compound, case, method, remark, adsorption energy before reaction (negative if bound) [eV]
single-silanol-terminated (101) surface of α-cristobalite SiO2 with a hydroxyl density of 4.9 nm⁻², "etch step (*O)3Si(NH2) + HCl(g) → (*O)3SiCl + NH3(g) (HCl replacing NH2), supercell cross-section 1.63 nm²", HSE06-D3(BJ)//r2SCAN+rVV10 with a ωB97M-V cluster correction, not checked against measurements; a proton is already shared or passed in the adsorbed state, -0.74